Calculated properties

Compound	Symmetry	System	Functional	Result
RhMgSi	Pnma	-	r2SCAN+rVV10	ΔH$_f$ -0.73 eV/atom
double perovskite Ca2LuNbO6	-	-	DFT (r2SCAN)	total magnetic moment per atom 0.00 Bohr magnetons per atom
InO	I4/mmm	-	a fit to the RPA's screening (on r2SCAN's bands)	inverse screening length μ 1.23 Å⁻¹
Pt$_4$Hf	I4/m	-	DFT (r2SCAN)	ΔH$_f$ -0.80 eV/atom
AuRh$_2$Ce	Fm$\bar{3}$m	-	DFT (r2SCAN)	atomic volume 17.7 Å3/atom
C40 CrSi$_2$	P6$_2$22	-	DD-RSH-CAM	theoretical difference between the lowest direct and fundamental band gaps (E$_{dir}$ − E$_g$) in DD-RSH-CAM 0.19 eV
GaTa$_3$C	Cmcm	(1 3 0) face	BEEF-vdW, on RPBE's structures	ΔE_CO* (BEEF-vdW) -1.95 eV
GaIrLi$_2$	F$\bar{4}$3m	-	DFT (r2SCAN)	elongation of the Wulff polyhedron 1; particle flatness (Wulff model) 1; percentage area of the main crystallographic form in the equilibrium habit 89.6 %; ⟨γ⟩_Wulff 0.99 J/m²; formation energy ΔE$_f$ for a 5 nm crystallite -0.337 eV/atom; ECS sphericity 0.88
ordered Sr$_{0.25}$Ca$_{0.75}$HfO$_3$	Pm	-	hybrid DFT (HSE06)	theoretical minimum direct band gap 6.07 eV
ordered Mg$_{0.75}$Zn$_{0.25}$S	P$\bar{4}$3m	-	DFT (r2SCAN)	bulk elastic modulus 64 GPa
Fe3NiN	Pm-3m	-	r2SCAN+rVV10	atomic volume 10.6 Å3/atom
GaBiO$_2$	P6$_3$/mmc	-	DFT (r2SCAN)	area fraction of {0001} facets in the Wulff shape 0.0 %